Computed values

free-standing (110) slab of polar orthorhombic (Pca21) Hf$_{0.5}$Zr$_{0.5}$O$_2$ with 8 cation layers, polar axis along c, alternating Hf and Zr planes, 4 H$_2$O adsorbed per 37 Å² surface cell on each side; PBEsol on r2SCAN+rVV10 geometries (remark: not checked against measurements; some molecules are loosely bound and turn easily; sensitive to the arrangement of H); magnitude of the vacuum-level offset between the two faces: 0.00 eV
free-standing (111) slab of monoclinic (P21/c) HfO$_2$ with 5 cation layers, 1 HF adsorbed on each surface per 49 Å² cell; LDA on r2SCAN+rVV10 geometries (remark: not checked against measurements; sensitive to the arrangement of H); magnitude of the vacuum-level offset between the two faces: 0.00 eV
nonpolar o-phase (Pbcn) ZrO$_2$ (111) film with 5 layers of metal ions and vacuum on both sides, Miller indices referred to a 5.0 × 5.6 × 5.2 Å cell, NH substituted for O, 2 per 48 Å² surface cell on each side; LDA on r2SCAN+rVV10 geometries (remark: not checked against measurements; the Pbcn crystal isn't quite a minimum; it may have no barrier to the lower form; sensitive to the arrangement of H; only metastable); magnitude of the vacuum-level offset between the two faces: 0.01 eV